Computed values

compound  case  functional  remark  mean distance from H to 3 Ti neighbours (for the defect's H, 72-site cell, one k-point) [Å]
anatase titania  H interstitial defect paired with a missing O atom, q = +1, C2v  HSE06 at r2SCAN's lattice  the H fills the vacancy  2.056